Computed values

C8H18N2O9 (No. 13); r2SCAN+rVV10; me* along c 2.0 m_e; electron effective mass along [010] 16 m_e; conduction-band effective mass along the bc-plane normal 22 m_e
SbSeI (No. 62); r2SCAN+rVV10; Pugh's ratio B/G 1.90; longitudinal sound velocity 2.51 km/s; transverse acoustic velocity 1.39 km/s; Debye velocity 1.55 km/s; Debye temperature θD 146 K; minimal lattice thermal conductivity (k_min) 0.29 W m-1 K-1
ThCr2Si2-type ScCo2Si2; DFT-r2SCAN; reflection dip wavelength λ_dip 500 nm; reflectance at the dip minimum 38 %
Ba2MnSe2F2 (No. 115); DFT-r2SCAN; energy above the convex hull 7 meV/atom; atomisation energy per atom 4.77 eV/atom; crystal density 5.17 g/cc
ScZr3Rh4 (No. 47); DFT-r2SCAN; average QTAIM charge of Sc 1.58 e; average QTAIM charge of Zr 1.58 e; average QTAIM charge of Rh -1.58 e
CaNiMnO(PO4)2 (Pnma); r2SCAN+U; magnetic polarization J 0.072 T
cubic perovskite SrFeO3; r2SCAN+U; D(EF) 0.11 per eV per atom
Cs2NbNiS4 (Fddd); r2SCAN+rVV10 shifted to the HSE06 gap; calculated E_onset − Eg 0.03 eV; direct absorption onset at α = 10 μm⁻¹ 3.66 eV; direct absorption coefficient at 589 nm 0.00 per μm; maximum theoretical PV efficiency for a 0.5-micrometer-thick absorber (direct absorption only) 6.5 %